{"compound": "substitutional F at the O site in amorphous Ga₂O₃", "system": "site: O, original bonds: O–Ga 1.90 Å, O–Ga 1.90 Å, O–Ga 1.98 Å", "method": "HISS", "remark": "a learned potential made the glass; not checked against measurements; one site in one model", "Fermi level, counted upwards from the conduction band minimum, at which the ion takes two electrons and parts into a neutral O vacancy and a distant ion (charge +1) [eV]": -0.35}
{"compound": "surface decomposition of SiH₂* to SiH* + H* on the Si termination of tetragonal-phase MoSi₂(112)", "method": "optB88-vdW//rev-vdW-DF2", "remark": "the same calculation in rev-vdW-DF2 missed its lab check", "intrinsic activation energy of the surface step, from the adsorbed reactant [eV]": 0.63}